Calculated properties

Task: estimate the r²SCAN+rVV10 result for O-adsorbed Cu(100) (θ = 7.9 O/nm², initially adsorbate-free surface) (1.01 nm² cell).
Answer: number of broken back bonds per cell 0.0

Q: What does r²SCAN+rVV10 give for the (-111) surface of monoclinic HfO2, bare at first, then loaded with 3.1 HF per nm² (1.31 nm² cell) (remark: a rebuilt layer, which a real surface needn't reach)?
A: The number of broken back bonds per cell is 1.